First-principles data

compound; symmetry; system; functional; remark; result
Rh; Fm-3m; self-supporting film (orientation (100), thickness 0.38 nm), 2 atomic layers, 300 K, current along [001]; r2SCAN meta-GGA; "not checked against measurements; magnetic here, unlike the bulk, perhaps spuriously; functionals differ widely on its moments"; "conductance per unit width in the ballistic limit 9.50 G₀/nm; Sharvin conductance per unit area 1.93 ×10¹⁵ S/m²; conductance per unit cross section relative to bulk in the ballistic limit 0.814; conductivity ratio σ/σ_bulk assuming equal, constant relaxation times 0.578; G↑/(G↑ + G↓) in the ballistic limit (↑ = majority spin) 36 %"
Al3Sc; Pm-3m; self-supporting film (orientation (110), thickness 1.3 nm), 9 atomic layers, both faces Al-terminated, 300 K, current along [001]; r2SCAN meta-GGA; not checked against measurements; "ballistic Landauer conductance per unit width at μ − EF = -0.2 eV 10.2 G₀/nm; ballistic Landauer conductance per unit width at μ − EF = -0.1 eV 11.2 G₀/nm; ballistic Landauer conductance per unit width at μ − EF = +0.1 eV 9.47 G₀/nm; ballistic Landauer conductance per unit width at μ − EF = +0.2 eV 8.50 G₀/nm"
Au; Fm-3m; free-standing 1.43 nm thick (111) film, 6 atomic layers, 300 K, current along [1-21]; RPBE on rescaled r2SCAN geometries; not checked against measurements; "conductance per unit width in the ballistic limit 15.4 G₀/nm; Sharvin conductance per unit area 0.821 ×10¹⁵ S/m²; conductance per unit cross section relative to bulk in the ballistic limit 0.982; conductivity ratio σ/σ_bulk assuming equal, constant relaxation times 0.987"
Mo; Im-3m; self-supporting film (orientation (100), thickness 1.73 nm), 11 atomic layers, 300 K, current along [011]; PBEsol on rescaled r2SCAN geometries; not checked against measurements; "conductance per unit width in the ballistic limit 20.5 G₀/nm; Sharvin conductance per unit area 0.924 ×10¹⁵ S/m²; conductance per unit cross section relative to bulk in the ballistic limit 0.748; conductivity ratio σ/σ_bulk assuming equal, constant relaxation times 0.420"
Ir; Fm-3m; free-standing 1.16 nm thick (100) film, 6 atomic layers, with 6.7 N atoms/nm² adsorbed in an ordered layer on the top face, 300 K, current along [001]; RPBE on rescaled r2SCAN geometries; not checked against measurements; "conductance per unit width in the ballistic limit 20.3 G₀/nm; Sharvin conductance per unit area 1.35 ×10¹⁵ S/m²; conductance per unit cross section relative to bulk in the ballistic limit 0.671; conductivity ratio σ/σ_bulk assuming equal, constant relaxation times 0.411; fraction of the adsorbate-free film's ballistic conductance along the same lattice direction 0.788"
NiSi; Pnma; self-supporting film (orientation (010), thickness 2.34 nm), 14 atomic layers, 300 K, current along [100]; PBEsol on rescaled r2SCAN geometries; not checked against measurements; "conductance per unit width in the ballistic limit 17.0 G₀/nm; Sharvin conductance per unit area 0.564 ×10¹⁵ S/m²; conductance per unit cross section relative to bulk in the ballistic limit 0.863; conductivity ratio σ/σ_bulk assuming equal, constant relaxation times 0.691"
RuAl; Pm-3m; self-supporting film (orientation (111), thickness 1.81 nm), 21 atomic layers, both faces Al-terminated, 300 K, current along [10-1]; PBEsol + non-self-consistent spin-orbit coupling on rescaled r2SCAN geometries; not checked against measurements; "ballistic Landauer conductance per unit width at μ − EF = -0.2 eV 19.9 G₀/nm; ballistic Landauer conductance per unit width at μ − EF = -0.1 eV 20.0 G₀/nm; ballistic Landauer conductance per unit width at μ − EF = +0.1 eV 17.3 G₀/nm; ballistic Landauer conductance per unit width at μ − EF = +0.2 eV 15.9 G₀/nm"
Os; P63/mmc; self-supporting film (orientation (0001), thickness 1.51 nm), 7 atomic layers, 300 K, current along [11-20]; RPBE on rescaled r2SCAN geometries; not checked against measurements; "ballistic Landauer conductance per unit width at μ − EF = -0.2 eV 25.1 G₀/nm; ballistic Landauer conductance per unit width at μ − EF = -0.1 eV 25.4 G₀/nm; ballistic Landauer conductance per unit width at μ − EF = +0.1 eV 27.2 G₀/nm; ballistic Landauer conductance per unit width at μ − EF = +0.2 eV 27.2 G₀/nm"
WC; P-6m2; self-supporting film (orientation (10-10), thickness 1.77 nm), 14 atomic layers, unlike faces with the top one C-terminated, 300 K, current along [1-210]; PBEsol on rescaled r2SCAN geometries; "not checked against measurements; functionals differ widely on its moments"; "ballistic Landauer conductance per unit width at μ − EF = -0.2 eV 16.3 G₀/nm; ballistic Landauer conductance per unit width at μ − EF = -0.1 eV 15.6 G₀/nm; ballistic Landauer conductance per unit width at μ − EF = +0.1 eV 11.8 G₀/nm; ballistic Landauer conductance per unit width at μ − EF = +0.2 eV 10.1 G₀/nm"
TiN; Fm-3m; free-standing 1.2 nm thick (110) film, 8 atomic layers, 300 K, current along [001]; PBEsol on rescaled r2SCAN geometries; not checked against measurements; "ballistic Landauer conductance per unit width at μ − EF = -0.2 eV 13.9 G₀/nm; ballistic Landauer conductance per unit width at μ − EF = -0.1 eV 15.2 G₀/nm; ballistic Landauer conductance per unit width at μ − EF = +0.1 eV 16.2 G₀/nm; ballistic Landauer conductance per unit width at μ − EF = +0.2 eV 16.8 G₀/nm"
Ru; P63/mmc; self-supporting film (orientation (11-20), thickness 0.95 nm), 7 atomic layers, 300 K, current along [0001]; RPBE on rescaled r2SCAN geometries; "not checked against measurements; functionals differ widely on its moments"; "conductance per unit width in the ballistic limit 13.8 G₀/nm; Sharvin conductance per unit area 1.12 ×10¹⁵ S/m²; conductance per unit cross section relative to bulk in the ballistic limit 0.677; conductivity ratio σ/σ_bulk assuming equal, constant relaxation times 0.359; G↑/(G↑ + G↓) in the ballistic limit (↑ = majority spin) 52 %"
CuAl2; I4/mcm; self-supporting film (orientation (100), thickness 0.5 nm), 5 atomic layers, both faces Al-terminated and cut 1.09 Å above the next Al layer, 300 K, current along [010]; r2SCAN meta-GGA; not checked against measurements; "conductance per unit width in the ballistic limit 8.73 G₀/nm; Sharvin conductance per unit area 1.35 ×10¹⁵ S/m²; conductance per unit cross section relative to bulk in the ballistic limit 1.46; conductivity ratio σ/σ_bulk assuming equal, constant relaxation times 1.33"